Co4In4Sn2BiSb [Pm] by r²SCAN-L → density of states within about 0.4 eV of the Fermi level 0.748 states/eV per atom
NaCl-type scandium monosulfide, Sn atom occupying a Sc lattice site, substituted fraction x = 1/16 by vdW-DF3-opt2 → density of states within about 0.4 eV of the Fermi level 0.521 states/eV per atom
Fe6SiGe2 [P31m], neutral missing Fe atom (4-fold site), 27 atoms/cell by r2SCAN → density of states within about 0.4 eV of the Fermi level 0.519 states/eV per atom, spin polarisation near the Fermi level -54.53 %, net spin moment of the cell 37.91 μB, largest spin moment on one atom 2.691 μB
Sr2MgAg [Fm-3m] by rSCAN → density of states within about 0.4 eV of the Fermi level 0.789 states/eV per atom
scandium digermanide (ScGe2) [C2/c], Al atom occupying a Ge lattice site (site 2 of 3), substituted fraction x = 1/32 by HISS → density of states within about 0.4 eV of the Fermi level 0.307 states/eV per atom
NaInGe [F-43m], Hg substituting for Na, 1 in 8 by AM05 → density of states within about 0.4 eV of the Fermi level 0.192 states/eV per atom
Y2RhAl8 [P4/mmm], Zn substituting for Al (site 3 of 3), 12.5% Zn by rev-vdW-DF2 → density of states within about 0.4 eV of the Fermi level 0.299 states/eV per atom
NbRh2Pt [P4/mmm] by HSE06 → density of states within about 0.4 eV of the Fermi level 0.467 states/eV per atom
Na2AgPbCl6 [R3], Mg atom occupying a Na lattice site (site 1 of 2), substituted fraction x = 1/8 by HSE06 → density of states within about 0.4 eV of the Fermi level 0.223 states/eV per atom
tavorite-type HFeSO5, neutral missing S atom, 32 atoms/cell by PBEsol (remark: not the ground state) → density of states within about 0.4 eV of the Fermi level 0.394 states/eV per atom, spin polarisation near the Fermi level -67.11 %, net spin moment of the cell 17.94 μB, largest spin moment on one atom 3.747 μB
γ-titanium aluminide, Si atom occupying a Ti lattice site, substituted fraction x = 1/16 by r2SCAN → density of states within about 0.4 eV of the Fermi level 0.725 states/eV per atom
Y3Si [Pnma], neutral missing Y atom (3-fold site), 32 atoms/cell by HSE06 → density of states within about 0.4 eV of the Fermi level 0.835 states/eV per atom